Calculated properties

compound & space group & case & method & result \\
\hline
CoRu & Pmma & - & r2SCAN+DMFT at 600 K with a fixed double counting & sensitivity of the electrical resistivity to a factor-of-ten decrease in the assumed scattering rate 73 % \\
IrPdB & Fdd2 & - & r2SCAN & E$_f$ -0.31 eV/atom \\
double perovskite strontium yttrium niobate & - & - & r2SCAN, from the elastic constants & longitudinal sound velocity v$_l$ (polycrystalline average) 6.85 km/s; polycrystalline shear wave velocity v$_s$ 3.81 km/s; elastic Debye temperature 522 K \\
BaSe$_2$S & P2$_1$ & - & r2SCAN+rVV10 & incompressibility 39 GPa \\
BaY$_2$Te$_4$ & Pnma & - & HSE06 & theoretical energy gap 1.44 eV \\
Mn$_3$Ag & Pm$\bar{3}$m & - & r2SCAN & volume per atom 15.7 Å³/atom \\
TlV2Cl8 & C2/m & - & r2SCAN & volume per atom 31.1 Å³/atom \\
LaY$_2$Ge$_4$ & Immm & - & phonons alone in r2SCAN, at 300 K & r2SCAN electron mean free path at 300 K, including any spin-orbit correction 5.6 nm; phonon-limited electrical resistivity at 300 K 55.61 μΩ-cm \\
Ag$_2$CdSiS$_4$ & Pna2$_1$ & (100) facet & r2SCAN & ionization energy 5.93 eV \\
Ba$_3$Sr$_5$MnTi$_7$O$_{24}$ & Cm & - & r2SCAN+U & maximum magnetic moment on an individual atom 2.59 Bohr magnetons; saturation magnetisation μ_0M_s 0.00 T; energy by which FM order is favored over the best competing order -2 meV per magnetic atom \\
Nb3Se2 & I4/mmm & - & vdW-DF-cx & volume per atom 19.1 Å³/atom \\
Sr$_6$ScGa(BO$_3$)$_6$ & R$\bar{3}$ & - & HSE06 & net magnetic moment μ 0.00 μB/atom \\
Cd$_2$Sn$_2$AsP$_3$ & C2 & - & an independent-particle absorption spectrum (r2SCAN, shifted to HSE06's gap) & theoretical optical absorption edge minus bandgap 0.13 eV; birefringence Δn at 589 nm 0.072; optical constant n at 589 nm 3.86 \\
ZnSnO$_2$ & C2/m & - & r2SCAN & density 5.87 g/cc; formation energy with respect to competing phases 128 meV atom⁻¹; cohesion energy 3.99 eV/atom \\
Y3AlO6 & Cmc21 & temperature: 900, bands: hse06, doping: 21 & r2SCAN's bands fitted to HSE06's (with spin-orbit coupling) & bandgap of the input band structure (HSE06 with spin-orbit coupling, negative if the bands overlap) 6.10 eV \\
CaFeO2 & P-421m & temperature: 300 & Boltzmann equation in r2SCAN & r2SCAN BTE mode-averaged phonon linewidth normalized by frequency at 300 K 3.05 %; wave-like tunneling fraction of the lattice thermal conductivity at 300 K from the Boltzmann transport equation with r2SCAN 7.30 % \\